According to LAK on r2SCAN geometries, an O atom (bonded to 4 In at 2.20 to 2.33 Å) in a-InZnO (In:Zn = 2:1) (non-defective cell, melt-quench realization 4) (remark: such values missed their lab check; a learned potential made the glass) has a quadrupole coupling C_Q of ¹⁷O of -1.80 MHz.
According to ωB97X-D3(BJ), the saddle point for the gas-phase Ni(CH2CHCH2)2 + SiCl(CH3)3 → Ni(CH2CHCH2)Cl + Si(CH2CHCH2)(CH3)3 ligand-exchange reaction (S = 0 pathway) has a magnitude of the imaginary frequency of 95 cm-1, a Ni-Si distance (additional bond between the two reactants) of 2.50 Å, a Ni-Si Mayer bond order (additional bond between the two reactants) of 0.32 and a total Hirshfeld charge on the first reactant's atoms of -0.07 e.
At the r²SCAN level, an interstitial Ag atom in GaN (charge +1, atom: N with 3 Ga at 1.87 to 1.95 Å and 1 Ag at 2.06 Å, 2.1 Å from the defect) shows a Bader charge of N (ground state) of -1.53 e and a change in the Bader charge of N (from the perfect crystal) of 0.08 e.
According to harmonic transition-state theory on optB88-vdW//rev-vdW-DF2, the Ni(PF3)_ads → Ni_ads + PF3_ads step on the Al-terminated Ni2Al3(10-11) surface (remark: the same calculation in rev-vdW-DF2 missed its lab check on barriers; the barrier may be too low, as DFT didn't follow the whole path; an earlier saddle may be higher) has a log10 of the forward rate constant in s⁻¹ (200 °C) of 3.7, a log10 of the forward rate constant in s⁻¹ (300 °C) of 5.3 and a log10 of the forward rate constant in s⁻¹ (400 °C) of 6.5.